{"formula": "Ge", "sg": "I4₁/amd, no. 141", "case": "neutral O interstitial (Oᵢ), under +0.5% of biaxial strain in the (001) plane, 32-atom cell", "xc": "GGA-PBEsol", "max. displacement of host atoms [angstrom]": 0.433}
{"formula": "Al₂As₂GaP", "sg": "Pm, no. 6", "case": "neutral P self-interstitial (Pᵢ), 24-atom cell", "xc": "GGA-PBE", "max. displacement of host atoms [angstrom]": 1.312}
{"formula": "COSc₂", "sg": "P-6m2, no. 187", "case": "neutral Li interstitial (Liᵢ), 32-atom cell", "xc": "GGA-PBE", "max. displacement of host atoms [angstrom]": 0.127}
{"formula": "Cl₄MnNa₂", "sg": "Pbam, no. 55", "case": "neutral Cl monovacancy (V_Cl) (4-fold site), 28-atom cell", "xc": "GGA-PBEsol", "max. displacement of host atoms [angstrom]": 0.668}
{"formula": "NbSe₂Te₂W", "sg": "P-6m2, no. 187", "case": "neutral Cu interstitial (Cuᵢ), 24-atom cell", "xc": "rev-vdW-DF2", "max. displacement of host atoms [angstrom]": 0.265}
{"formula": "AlN₅Sc₃Y", "sg": "Cm, no. 8", "case": "neutral N self-interstitial (Nᵢ), 30-atom cell", "xc": "r²SCAN", "max. displacement of host atoms [angstrom]": 0.660}
{"formula": "Hf₃O₈Zr", "sg": "I-42m, no. 121", "case": "neutral O monovacancy (V_O) (next to 1 Hf and 1 Zr), 24-atom cell", "xc": "r²SCAN", "max. displacement of host atoms [angstrom]": 0.237}
{"formula": "BC2N", "sg": "P2221", "case": "neutral N interstitial, under -0.8% of biaxial strain in the (010) plane, 64-atom cell", "xc": "GGA-PBEsol", "max. displacement of host atoms [angstrom]": 0.603}
{"formula": "AuLiS", "sg": "Fddd, no. 70", "case": "neutral Li self-interstitial (Liᵢ), 24-atom cell", "xc": "GGA-PBE", "max. displacement of host atoms [angstrom]": 0.409}
{"formula": "N₂ScY", "sg": "C2/m, no. 12", "case": "neutral Y self-interstitial (Yᵢ), 32-atom cell", "xc": "GGA-PBE", "max. displacement of host atoms [angstrom]": 2.027}
{"formula": "SrN2", "sg": "I4/mmm", "case": "neutral H interstitial, 24-atom cell", "xc": "r²SCAN", "max. displacement of host atoms [angstrom]": 0.138}
{"formula": "C₅TiWZr₃", "sg": "R3m, no. 160", "case": "neutral C monovacancy (V_C) (site 5 of 5), 30-atom cell", "xc": "r²SCAN", "remark": "doubtful: the cells may differ in a second way, such as a distortion that only some of them made, so their differences needn't come from the stated change", "max. displacement of host atoms [angstrom]": 0.259}